Calculated properties

Task: estimate the HSE result for a Hf–C defect pair (Hf$_{\mathrm{Si}}$–C$_{\mathrm{Si}}$) in beta-Si$_3$N$_4$ (lowest formation energy configuration for each q) (remark: the supercell may bias an open shell's anisotropy; not checked against measurements).
Answer: formation enthalpy change ΔH$_f$ of the defect (q = -1, E$_F$ = E$_{VBM}$) at -1.5% hydrostatic volumetric strain 144 meV, formation enthalpy change ΔH$_f$ of the defect (q = -1, E$_F$ = E$_{VBM}$) at +1.5% hydrostatic volumetric strain -151 meV, formation energy at -2% (001) biaxial strain relative to the unstrained crystal, charge state -1, Fermi level at the valence band maximum 466 meV, formation energy at +2% (001) biaxial strain relative to the unstrained crystal, charge state -1, Fermi level at the valence band maximum -616 meV, formation energy at -1% strain under [100] uniaxial stress relative to the unstrained crystal, charge state -1, energetically most favourable orientation, Fermi level at the valence band maximum -63 meV and formation energy at +1% strain under [100] uniaxial stress relative to the unstrained crystal, charge state -1, energetically most favourable orientation, Fermi level at the valence band maximum -295 meV

Task: estimate the HSE06 + transition-state theory with a kT/h prefactor result for silicon dangling bond with two Si neighbors and one O neighbor, near the interface between Si(001) and HfO$_2$ (0.4 Å into the Si from interface 1, the upper (001) face of Si against HfO2, total charge 0, reaction: Si-H + H′2 → Si-H′ + HH′) (remark: one path at one site in one model; the products have a lower arrangement; this method missed its lab check).
Answer: log10 k_−1 (k_−1 in s⁻¹, reverse step, ZPE-corrected) at 125 °C -11.1 and log10 k_−1 (k_−1 in s⁻¹, reverse step, ZPE-corrected) at 400 °C -1.0

Task: estimate the GGA-PBEsol result for the band of the Si-O stretch of OH bonded to Si (mixed with the motion of the slab's own bonds; 2 modes per cell) at the reacting site after the step O-MoCl4* + SiH4 → O-MoHCl3* + SiH3Cl (earlier: MoCl5 binds at O-H and loses Cl as HCl) on SiO$_2$(101) (α-cristobalite, 4.9 single silanols/nm²) (cell covering 1.6 square nanometres) (remark: the product may have lower forms).
Answer: mean bond length ⟨r⟩ of the stretching bonds 1.631 angstrom

Q: What does r2SCAN ΔSCF give for a Zn atom (neighbours O at 1.92, 1.93, 1.99 and 2.10 Å; nearest metal Zn at 2.98 Å) in amorphous ternary oxide containing indium and zinc in a mole ratio of 1 to 1 (melt-quench model no. 5, without defects) (remark: not checked against measurements; a learned potential made the glass)?
A: The E$_B$(Zn 2p) − ⟨E$_B$(Zn 2p, defect-free film)⟩ is -0.23 eV.

Q: What does HSE06 band edges on the r2SCAN+rVV10 line-up give for (001)-oriented polar orthorhombic HfO$_2$ (space group Pca2_1) between short-circuited (110)-oriented tungsten electrodes (8 cation planes thick, bcc W strained to fit the film, abrupt single-domain model, polarization counted from cubic fluorite, with 1 O removed for each outermost cation at its top interface, polarized away from the top interface) (remark: this method missed its lab check)?
A: The electron barrier Φ$_e$ at the interface with negative bound polarization charge is 2.14 eV, the conduction-band offset from the electrode Fermi level (P toward the interface) is 2.80 eV, the p-type Schottky barrier with polarisation pointing away from the interface is 4.03 eV and the hole barrier height for polarization directed toward the interface is 3.37 eV.

Q: What does GGA-PBEsol give for S substituted at Sc sites of the Al$_3$Sc(111)/wurtzite AlN(000$\bar{1}$) coincidence interface, N-terminated on the AlN side (areal solute density 1/1.16 nm⁻², commensurate 4:13 surface cells, θ = 13.9°, ε(AlN) = 3.2%, 3.2%) (remark: the same calculation in r2SCAN missed its lab check; an idealized interface, with no sites tried inside the AlN; the conductor would break within itself first; the fracture surfaces are metastable; includes a transfer of charge that parted faces wouldn't have)?
A: The change in ideal work of separation per segregant atom, Rice-Wang thermodynamic model, segregant on the AlN fracture surface (negative if embrittling) is -0.67 eV.

Q: What does r2SCAN-D4//ωB97X-D3(BJ) give for the pre-reactive complex for the protonolysis reaction RuF5 + CH3OH → Ru(CH3O)F4 + HF in the gas phase (quartet state) (remark: not checked against measurements)?
A: The enthalpy relative to the separated reactants at 298 K is -166.0 kJ/mol.

Task: estimate the HSE06 on r2SCAN geometries result for an H atom (neighbours Ga at 1.61 Å (which has 3 O), Zn at 1.92 Å (3 O); nearest O at 2.77 and 2.78 Å) at an O vacancy holding one H (charge 0; as H on metal; the missing O was bonded to 2 Ga and 1 Zn; nearest metals Ga at 1.7 Å, Zn at 2.0 Å, Ga at 2.9 Å, Zn at 3.0 Å and Zn at 3.3 Å) in amorphous ternary oxide containing gallium and zinc in a mole ratio of 1 to 5 (remark: a learned potential made the glass; it may ionize in a larger cell; this form is never the stable one in HSE06).
Answer: N$_s$↑ − N$_s$↓ in the atom's PAW sphere 0.004 electrons

Q: What does transition-state theory with Eckart tunneling on PW6B95-D3(BJ)//ωB97X-D3(BJ) give for the gas-phase reaction CoCp(CO)2 + Si(OH)(OSiH3)3 → Co(OH)(CO)2 + Si(OSiH3)3(cyclo[CHCHCHCHCH]) (second reactant: a molecular model of a lone silanol; surface modeled: silica) (remark: not checked against measurements; another of the model's groups binds in the highest saddle, which may lie too low; needs a change of spin, so may be far slower; another path, which needs no crossing of spins, may set the rate)?
A: The log10 k$_{HPL}$ (triplet pathway, T = 100 °C, k in cm³/molecule/s) is -39.7, the log10 k$_{HPL}$ (triplet pathway, T = 200 °C, k in cm³/molecule/s) is -33.5, the log10 k$_{HPL}$ (triplet pathway, T = 300 °C, k in cm³/molecule/s) is -30.4 and the log10 k$_{HPL}$ (triplet pathway, T = 400 °C, k in cm³/molecule/s) is -28.3.

Q: What does HSE give for an N dangling bond (backed by two Si) with added Cl near the interface of nitrided SiO2 on Si(001) (2.0 Å into the amorphous SiO2 from interface 2) (remark: one site in one model; the site was built around H, so may be tight; a lower structure may be missing; not checked against measurements)?
A: The E$_b$(Cl) at constant q = 0 (vs. free Cl atom, E$_b$ > 0 means bound) is 1.42 eV, the binding energy referenced to a single Cl atom in vacuum (p-type limit with E$_F$ at the Si VBM, positive for exothermic binding) is 1.18 eV, the chlorine binding energy referenced to the free atom for a Fermi level in the middle of the silicon band gap (positive when bound) is 0.62 eV and the binding energy E$_b$ with respect to a free Cl atom (E$_F$ at the Si CBM, E$_b$ > 0 if bound) is 0.05 eV.

Q: What does PBEsol + non-self-consistent spin-orbit coupling on rescaled r2SCAN geometries give for an unsupported (111) film with a thickness of 1.78 nm, made of cubic OsSi (space group Pm$\bar{3}$m, #221) (21 atomic layers, Si-terminated on both sides, T = 300 K, transport along [10$\bar{1}$]) (remark: not checked against measurements)?
A: The ballistic conductance normalised to width is 9.12 G₀/nm, the ballistic Landauer conductance per cross-sectional area G/A is 0.397 ×10¹⁵ S/m², the ratio of ballistic conductance per cross-sectional area to that of the bulk is 1.16 and the σ/σ$_{bulk}$ (same constant τ) is 0.693.

Task: estimate the r²SCAN result for polar orthorhombic (Pca21) HfO2 with Y on 12.5% of the cation sites and W on 6.25% of the cation sites (stress-free, one quasi-random Hf26Y4W2O64 cell, uniform polarization reversal through the tetragonal structure) (remark: not checked against measurements; probably an upper bound).
Answer: ferroelectric switching energy barrier 32.3 meV per formula unit

Task: estimate the RPBE on r2SCAN geometries result for La_Ti substitutional defect in amorphous Ti$_{35}$Al$_{15}$N$_{50}$ (site average) (remark: not checked against measurements; a learned potential made the glass).
Answer: substitution energy with bulk La and bulk Ti as reference states 1.11 eV

Task: estimate the r2SCAN ΔSCF result for an Y–C defect pair (Y$_{\mathrm{Hf}}$–C$_{\mathrm{O}}$) in monoclinic HfO$_2$ (space group P2$_1$/c, #14) (charge +3, on the O site with 3 Hf at 2.04 to 2.14 Å, atom: O with 1 C at 1.29 Å, 1 Hf at 2.16 Å and 1 Y at 2.35 Å, 1.3 Å from the defect) (remark: such values missed their lab check).
Answer: ΔE$_B$(O 1s) relative to the same site in the perfect lattice 3.52 eV, O 1s binding energy minus its site-averaged value in the defect-free lattice 3.27 eV, initial-state contribution to the O 1s core-level shift relative to the same site in the perfect crystal 3.18 eV and final-state relaxation contribution to the O 1s BE shift from the perfect-lattice value at the same site 0.34 eV

Q: What does rev-vdW-DF2 give for the reaction CH3CH2I* → CH3CHI* + H* on Ir(111) precovered with 1.9 (MeCp) per nm² (1.61 nm² cell) (remark: this method missed its lab check on clean surfaces' barriers; the barrier may be too high, as the path starts above the reactants' lowest state; any barrier to entering the layer is left out)?
A: The apparent activation barrier, referenced to the gas-phase reactant is 0.09 eV.

Q: What does r²SCAN give for Ge at the bcc Mo Σ19 (116)[1$\bar{1}$0] symmetric tilt boundary (ground-state solute position, one solute per 0.61 nm² of boundary)?
A: The shortest Ge-Mo distance from the solute is 2.58 angstrom, the Bader charge of the Ge solute is -0.76 e and the V$_{Voronoi}$ of the Ge solute is 14.4 Å3.

Task: estimate the binary-encounter-Bethe (BEB) theory on G0W0 levels//ωB97X-D3(BJ) result for gaseous i-C4H10 (name: isobutane) (remark: not checked against measurements).
Answer: electron collisional ionisation rate coefficient in a Maxwellian plasma with kT_e = 2 eV 1.5e-16 m³/s, electron collisional ionisation rate coefficient in a Maxwellian plasma with kT_e = 3 eV 1.7e-15 m³/s, electron collisional ionisation rate coefficient in a Maxwellian plasma with kT_e = 5 eV 1.3e-14 m³/s and electron collisional ionisation rate coefficient in a Maxwellian plasma with kT_e = 10 eV 7.8e-14 m³/s

Q: What does r²SCAN give for interstitial H (charge -1; with two electrons trapped on metals) in In-Ga-Zn oxide (amorphous, 3:2:1 metal atomic ratio) (remark: not checked against measurements; a learned potential made the glass; with the core hole its sign may differ; most sites may ionize in a larger cell; some sites aren't minima in HSE06; some sites include a lasting rearrangement of the glass; most sites are probably less stable than at charge +1)?
A: The 1σ of ΔE$_B$(O 1s, initial state) over 32 sites, each averaged over O within 4 Å of the defect except hydroxyl O, referenced to those atoms without the defect is 0.09 eV.

Q: What does rev-vdW-DF2 give for the transition state for diffusion of Cl into the Al-terminated γ-TiAl(110) surface (indices of the four-atom cell, 1.5 Cl atoms/nm², between its most stable site up to 2.15 Å deep and that 2.15 to 5 Å deep) (remark: the saddle leads to a state with a displaced host atom)?
A: The greatest distance moved by a host atom is 0.82 angstrom and the energy cost of distorting the host lattice is 3.22 eV.

Task: estimate the ωB97M-V//ωB97X-D3(BJ) result for gaseous Ru((CH3)3CNH)F4.
Answer: energy of the quartet relative to the doublet 35.3 kJ/mol

Q: What does rev-vdW-DF2 give for Hf(CH3NCH2)(N(CH3)2)2Cp adsorbed on Si-terminated HfSi(210) (axes b < c < a)?
A: The length of the longest C-N bond within the adsorbed species is 1.49 angstrom, the length of the longest Hf-C bond within the adsorbed species is 2.53 angstrom and the d$_{max}$(C-C) within the adsorbate is 1.43 angstrom.

Q: What does HSEsol give for a Sc-for-Al substitution (Sc$_{\mathrm{Al}}$) in α-Al$_2$O$_3$ (lowest formation energy configuration for each q) (remark: not checked against measurements)?
A: The Ω$_{rel}$ for q = -1 with E$_F$ at the valence-band maximum is 10.2 Å3 and the relaxation volume of the defect with charge -1, electron chemical potential at the CBM is 2.2 Å3.

Task: estimate the CCSD(T)//ωB97X-D3(BJ) result for gaseous Mg(iPr)2 (name: diisopropylmagnesium) (remark: not checked against measurements).
Answer: first vertical ionization energy 7.62 eV, ionization energy (adiabatic) 7.17 eV, adiabatic electron affinity E$_{ea}$ 0.29 eV and VDE of the anion 0.72 eV

Q: What does r²SCAN give for a La-for-vanadium substitution (La$_{\mathrm{V}}$) in hexagonal V$_2$AlC (space group P6$_3$/mmc, #194)?
A: The atomic magnetic moment of lanthanum is 0.06 Bohr magnetons, the V$_{rel}$ is 23.0 Å3, the shortest lanthanum-carbon distance is 2.45 angstrom, the shortest lanthanum-aluminum distance is 2.80 angstrom and the shortest lanthanum-vanadium distance is 3.02 angstrom.